Computed values

Task: estimate the PBEsol on HSE06 geometries result for Ga_As in gallium arsenide (charge +1, spin 3/2, about Td symmetry, nucleus: As with 4 Ga at 2.44 to 2.47 Å, 4.03 Å from the atom with the most spin, mean of 12 alike) (remark: the ground state is unsure).
Answer: quadrupole coupling constant e²qQ/h of ⁷⁵As 15.1 MHz and atomic spin population (Voronoi partitioning) 0.058 electrons